Computed values

* reaction Ru(C6H6)(chd)* → Ru(cyclo[CCHCHCHCHCH])(chd)* + H* on Al-terminated RuAl(100) precovered with 16.1 H per nm², 1.61 nm² cell, chd: 1,3-cyclohexadiene: optB88-vdW//rev-vdW-DF2 (remark: the same calculation in rev-vdW-DF2 missed its lab check on clean surfaces' barriers; the barrier may be too high, as the path starts above the reactants' lowest state; any barrier to entering the layer is left out) transition-state energy relative to the gas-phase reactant -0.45 eV
* MoP (P-6m2, #187), O(i) migration: r2SCAN (remark: not checked against measurements) energy barrier to diffusion parallel to the (001) plane uncorrected for zero-point vibrations 2.33 eV, ZPE-corrected diffusion barrier in the (001) plane 2.32 eV
* luzonite Ga0.75Al0.25As (P-43m, #215), point defect Ru(Ga), an ordered alloy: DD-RSH-CAM (remark: less sure for a partly filled d or f shell) (0/+) thermodynamic transition level above the valence band edge 0.71 eV, donor ionization energy (0/+) 1.18 eV, acceptor ionization energy (-/0) 1.11 eV, (-/0) thermodynamic transition level below the conduction band edge 0.78 eV, (2-/-) thermodynamic transition level above the valence band edge 1.55 eV, (2-/-) thermodynamic transition level below the conduction band edge 0.35 eV
* AlH(N(CH3)2)2 adsorbed on Al-terminated D023-ZrAl3(110): rev-vdW-DF2 (remark: this method missed its lab check on binding energies) Gibbs free energy change on adsorption (harmonic) at 200 °C and 10 Pa -1.48 eV, Gibbs free energy change on adsorption (harmonic) at 300 °C and 10 Pa -1.17 eV, Gibbs free energy change on adsorption (harmonic) at 400 °C and 10 Pa -0.85 eV
* amorphous HfO2 with 6.7 OH per nm², Cl atom (bonded to Ge; accepting an H bond from O; one of 3 alike) of intact adsorbed GeCl4, coverage 0.84 per nm²: r2SCAN ΔSCF on r2SCAN+rVV10 geometries (remark: not checked against measurements; one small patch, and a learned potential made the glass; at best metastable, as a reacted form is lower) Cl 2p3/2 binding energy shift relative to Cl bonded to Ge in gas-phase GeCl4 -3.50 eV, initial-state contribution to the chlorine 2p3/2 chemical shift from chlorine bonded to germanium in GeCl4 vapour -2.23 eV, electronic relaxation part of the chlorine 2p3/2 XPS shift, referenced to Cl attached to Ge in GeCl4 vapour -1.27 eV
* MgZnO2, Pmc2₁ phase, with 12.5% of Zn replaced by Mo (2.6 × 10^21 cm^-3), ordered alloy, periodic array of neutral dopants, at the undoped r2SCAN lattice, site symmetry m, no spin-orbit coupling: r2SCAN (remark: not checked against measurements; the host is distorted throughout the cell; another form is close in energy, and other methods may prefer it; the valence band edge is ill-defined) calculated centroid of the second-lowest majority-spin impurity band in the band gap, measured from the valence band maximum 2.06 eV, calculated lower edge of the second-lowest majority-spin in-gap impurity band relative to the valence band maximum 2.01 eV, calculated top edge of the second-lowest spin-majority impurity band in the band gap relative to the valence band maximum 2.13 eV, electron occupancy of the next-to-lowest majority-spin impurity band in the gap 100 %, fraction on the molybdenum atom of the second-lowest majority-spin impurity band in the gap 69 %, projection of the second-lowest majority-spin in-gap impurity band onto the atoms adjacent to Mo 15 %
* protolytic elimination of CH4 from B(CH3)2(OCH3) + CH3OH to form B(CH3)(OCH3)2 in the gas phase: transition-state theory with Eckart tunneling on ωB97M-V//ωB97X-D3(BJ) (remark: this method missed its lab check on rates) log10 k at 100 °C (high-pressure limit, k in cm³ molecule⁻¹ s⁻¹) -31.0, log10 k at 200 °C (high-pressure limit, k in cm³ molecule⁻¹ s⁻¹) -27.7, log10 k at 300 °C (high-pressure limit, k in cm³ molecule⁻¹ s⁻¹) -25.5, log10 k at 400 °C (high-pressure limit, k in cm³ molecule⁻¹ s⁻¹) -23.8
* hydroxylated (101) face of α-cristobalite SiO2 with 4.9 OH nm⁻² present as single silanols, band of the bend of OH bonded to Hf (mixed with the torsion of OH bonded to Si; one mode per cell) at the reacting site after the step O-HfCl2(OH)* + H2O → O-HfCl(OH)2* + HCl (earlier: HfCl4 binds at O-H and loses Cl as HCl, then H2O replaces the grafted group's Cl with OH, releasing HCl), 1.6 nm² cell: r2SCAN+rVV10 (remark: such values missed their lab check in r2SCAN+rVV10; the product may have lower forms; less sure, as it couples to atoms that were held) vibrational frequency in the harmonic approximation 648 1/cm, harmonic freq. (deuterated, H → D) 487 1/cm
* clean Al(111) surface, Cl atom (bonded to Al of the surface) of the adsorbed product of the step AlCl3 → AlCl2* + Cl*, coverage 0.91 per nm²: RPBE ΔSCF on r2SCAN+rVV10 geometries (remark: not checked against measurements; the product may have lower forms) ΔBE(Cl 2p3/2) vs. Cl bonded to Al in AlCl3(g) (adsorbate-free surface work function Φ added) -4.29 eV
* hydroxylated monoclinic-phase ZrO2(001) at 7.5 bridging OH per nm², reaction O-Ta(NMe2)4* + H2O → O-Ta(NMe2)3(OH)* + HNMe2 (co-reactant's ligand exchange; following O-H* + Ta(NMe2)5 → O-Ta(NMe2)4* + HNMe2; the grafted Ta is bonded to two O of the surface), 1.07 nm² cell: HSE06-D3(BJ)//r2SCAN+rVV10 calculated electronic gap of the thin slab model with its surface states prior to the reaction step 3.59 eV, E_HOMO (slab, vs. vacuum, before reaction) -5.26 eV, E_LUMO of the slab vs. vacuum (before the step) -1.68 eV
* gas-phase oxidative addition Rh(hfac)(CO) + N2H4 → Rh(hfac)(NH2)2(CO), hfac: hexafluoroacetylacetonate: PW6B95-D3(BJ)//ωB97X-D3(BJ) (remark: the same calculation in ωB97M-V missed its lab check on transition metals' reaction enthalpies) enthalpy change from reactants to products at 298 K -110.7 kJ/mol
* TiSi2 (Fddd, #70), vanadium atoms randomly occupying titanium lattice sites, 2.9 per 100 lattice sites, or 9% of the Ti sites: PBEsol shortest V–V distance 3.17 angstrom, closest V···Ti contact 3.15 angstrom, closest V···Si contact 2.49 angstrom, shortest Ti–Ti distance 3.14 angstrom, closest Ti···Si contact 2.52 angstrom, shortest Si–Si distance 2.47 angstrom
* a-GaZnO (Ga:Zn = 5:1), O atom (bonded to 3 Ga; 3.46 Å from the defect) at interstitial H (charge -1; as H on metal; nearest metals Ga at 1.6 Å, Ga at 2.7 Å, Ga at 3.2 Å, Ga at 3.2 Å and Zn at 3.4 Å): HSE06 on r2SCAN geometries (remark: such values missed their lab check; a learned potential made the glass; usually not the lowest form at this charge; includes a lasting rearrangement of the glass; the sign means little, as η is near 1) C_Q(¹⁷O) -4.06 MHz
* parallel-plate capacitor of wurtzite-type Al0.67Sc0.33N(0001) with both Mo(110) plates grounded, 8 cation planes thick, ordered alloy with zigzag chains of the rarer cation, bcc Mo strained to fit the film, single domain, with 1/3 O added for each outermost cation at its top interface, polarized away from the top interface: TASK on r2SCAN+rVV10 geometries (remark: the same calculation in HSE06 missed its lab check; an interface reacted) electron injection barrier at the electrode from which the polarization points away 1.80 eV, electron SBH at the interface on the head side of the polarization vector 1.77 eV, hole barrier Φh at the interface with negative bound polarization charge 2.16 eV, Schottky barrier for holes ΦBp (P toward the contact) 2.19 eV
* amorphous-phase As2Se3, reaction As-Se + NH3 → As-NH2 + H-Se of one molecule with one As-Se bond, at one 2.5 Å bond picked as typical, with the attacked As bonded to 3 Se, and the leaving Se to 2 As at an angle of 88° to the bond: r2SCAN+rVV10 (remark: barely checked against measurements; a learned potential made the glass; probably about 0.2 eV too low, to judge by coupled cluster on molecules; the attacked bond doesn't fully break) energy of the activated complex relative to the free gas and the bare glass 1.24 eV, E_act with respect to the molecule's most favorable state next to the bond 1.25 eV
* As-vacancy defect near the interface between Al2O3 and In0.5Ga0.5As(110), 9.1 Å into the In0.5Ga0.5As from interface 2, the lower (110) face of In0.5Ga0.5As against Al2O3, at a site bonded to 2 Ga + 2 In: HSE06 (remark: one site in one model; one charge is only metastable; this method missed its lab check; includes rebonding) vertical trap level above EV of In0.5Ga0.5As, charge state -1 → -2 1.37 eV, structural relaxation energy after vertical charging, q = -1 to q = -2 0.17 eV, configuration coordinate displacement ΔQ for the -1/-2 transition 15.4 amu^½ Å
* Ni3Al (Pm-3m, #221), I bound to the Al vacancy, I next to 12 Ni: r2SCAN (remark: run without spin, though r2SCAN would give the crystal moments) q_Bader(I) 0.03 e, iodine atomic volume V from Bader partitioning 17.0 Å^3
* the reaction Rh(CH2CHCH2)* + O* → Rh* + CH2CH(CH2)O* on Rh(100): optB88-vdW//rev-vdW-DF2 (remark: the same calculation in rev-vdW-DF2 missed its lab check; the saddle is only one stage's, and another may be higher; DFT didn't follow the whole path) ΔE‡ from the separately adsorbed reactants 1.56 eV
* a-InGaO (In:Ga = 2:1), Ga atom (bonded to 4 O at 1.86 to 1.89 Å), defect-free, quenched sample 7: r2SCAN (remark: such values missed their lab check; a learned potential made the glass) ⁷¹Ga quadrupolar coupling constant C_Q -15.4 MHz, ηQ 0.69
* elementary step Al(CH3)3(ads) + CuCl(ads) → Al(CH3)3Cl(ads) + Cu(ads) on η2-CuAl(001) (Al/Cu termination, axes b < c < a): r2SCAN+rVV10//rev-vdW-DF2 (remark: the same calculation in rev-vdW-DF2 missed its lab check; only an estimate, as no saddle converged; further bonds break past the saddle) ΔE‡ from the separately adsorbed reactants 1.05 eV
* wurtzite GaN (P63mc), Be on Ga's site next to Fe on Ga's site, charge 0, spin 3, about C1 symmetry, nucleus: Fe with 4 N at 1.96 to 1.98 Å, part of the defect and with the most spin: HSE06 (remark: a state with opposed spins is lower; not HSE06's ground state) net spin within the atom's Voronoi cell 4.145 electrons, site-projected net spin of s character (PAW sphere) 0.017 electrons, PAW-sphere p spin population of the atom 0.089 electrons, Nd↑ − Nd↓ in the atom's PAW sphere 3.944 electrons
* hydroxylated (0001) surface of hexagonal La2O3 with 10.0 OH groups per nm², Al atom (in AlCl2; bonded to 2 Cl, and to 2 O of the surface) of the adsorbed product of the step O-H* + AlCl3 → O-AlCl2* + HCl, coverage 0.83 per nm²: r2SCAN+rVV10 (remark: one of several forms of this termination; the surface is metastable, as it has a lower form; the product may have lower forms) minimum Al–Cl bond length 2.15 angstrom, length of the longest aluminum–chlorine bond 2.19 angstrom, smallest r(Al–O) to a substrate atom 1.71 angstrom, length of the longest bond from aluminum to surface oxygen 1.79 angstrom, height above the topmost non-hydrogen atom of the adsorbate-free surface 1.1 angstrom
* an O vacancy with added H near the interface of amorphous Al2O3 on β-Ga2O3(-201), 3.3 Å into the β-Ga2O3 from interface 1: r2SCAN (remark: one site in one model; not checked against measurements) energy released on binding a free H atom, with the defect in charge state +1 both before and after 3.61 eV, binding energy (positive if bound) relative to a free H atom (Fermi level at mid-gap of β-Ga2O3) 2.85 eV, binding energy (positive if bound) relative to a free H atom (Fermi level at the CBM of β-Ga2O3) 2.58 eV
* zircon-type ZrSiO4, La(Zr)-N(O) pair, in its lowest form at each charge: r2SCAN (remark: the pair may not be bound; the supercell may bias an open shell's anisotropy; not checked against measurements) lowest diagonal component of the elastic dipole tensor in its principal axes, for charge state -1 and a Fermi level at the valence band edge (positive if it swells the crystal) 25.4 eV, middle principal elastic dipole moment at charge -1, Fermi level at VBM (sign convention: positive expands the crystal) 27.3 eV, largest principal elastic dipole component, q = -1, Fermi level referenced to and set at the VBM (positive sign for lattice dilation) 30.0 eV
* uncovered (110) surface of SnO2 with the rutile structure, ordered monolayer of the alcohol C12H26O (R-OH → RO* + H*, R = dodecyl, H* on a surface anion): r2SCAN+rVV10 on rev-vdW-DF2 geometries (remark: not checked against measurements; sensitive to the slab's thickness; a small difference, which magnifies errors) differential reaction energy per molecule from 2.33 to 3.11 molecules/nm² (negative = favorable) -2.4 eV
* nitrogen on the oxygen site with added hydrogen near the interface of a-Al2O3 on a-In3GaZn2O8, 2.4 Å into the amorphous In3GaZn2O8 from interface 1: HSE06 (remark: one site in one model; this method missed its lab check) isotropic hyperfine coupling constant A_iso of the 14N nucleus with the most spin density, charge state +3 39.4 MHz
* Ni2Si (Pnma, #62), Mg in solid solution, rich limits set by the pure elements or spontaneous vacancies, ignoring other compounds: RPBE on r2SCAN geometries (remark: not checked against measurements; the whole cell distorts, so it may depend on the cell's size; this route is in doubt) activation energy for interstitial diffusion at equilibrium under Ni-rich conditions, referenced to the most stable site 5.19 eV, activation energy for interstitial diffusion at equilibrium under Si-rich conditions, referenced to the most stable site 4.30 eV
* Cu diffusion along the coincidence interface of Ru(0001) with bcc Ta(110), matched at 6:5 surface cells, rotated by 19.5°, Ta strained by 0.2% and -1.8%: PBEsol (remark: the same calculation in r2SCAN missed its lab check; an idealized interface; metastable, as the host can rebuild around the defect; may depend on the cell's width) activation energy in the easiest direction minus the bulk value -1.35 eV, difference between grain-boundary and bulk activation energies plus segregation energy (lowest-barrier direction) -1.88 eV
* the reaction PtCl2(CO)2* → PtCl2(CO)* + CO* on Si-terminated PtSi(011) (axes b < a < c) precovered with 5.7 I per nm², 1.58 nm² cell: rev-vdW-DF2 (remark: this method missed its lab check on clean surfaces' barriers; the surface itself rearranges; the layer rearranges into a higher form than its reference, and a lower one may exist; getting through the layer probably has a higher barrier; only an estimate, as no saddle converged) transition-state energy relative to the gas-phase reactant 0.83 eV
* gas-phase dissociation P(iPr)3⁺ → P(iPr)2⁺ + iPr: ωB97M-V//ωB97X-D3(BJ) (remark: not checked against measurements) dissociation energy D_0 2.55 eV
* YAG (Y3Al5O12) (Ia-3d), Be on Y's site, with the pure elements as reservoirs: rev-vdW-DF2 with HSE06 band edges (remark: not checked against measurements) defect formation enthalpy with the Fermi energy at midgap 5.68 eV, favoured charge state with the Fermi energy at the middle of the band gap -1 e
* nitrided SiO2 on Si(001), added S atom (bonded to 2 Si at 2.12 to 2.16 Å with an angle of 110°; 0.4 Å into the Si from the interface) at a regular Si-Si bond with added S (charge 0; 0.9 Å into the Si from the interface) in a stack: HSE06 (remark: one small model of the interface) ground-state intrinsic atomic orbital (IAO) charge on the sulfur atom -0.40 e